First-principles data

Calculations on the reaction O-H* + GaMe3 → O-GaMe2* + CH4 (GaMe3 = trimethylgallium) at a full inhibitor layer of aniline (bound by aniline + OH* → C6H6N* + H2O; 4.5 per nm²) on amorphous Al₂O₃ surface with an OH density of 7.2 nm⁻² (1.11 nm² surface unit cell) with ωB97M-V//r2SCAN+rVV10 (remark: not checked against measurements; one patch of a glass that a learned potential made; the slab has a lower form) yield a transition-state level, with the zero of energy at the separated reactants of 0.89 eV, a reaction barrier from the adsorbed state of 1.34 eV, a change in transition-state energy due to the inhibitor (inhibited − uninhibited, most favorable site on each) of 1.62 eV, a reaction energy to the adsorbed products, relative to the separated reactants of -0.05 eV and an overall reaction energy, separated reactants to separated products of -1.10 eV.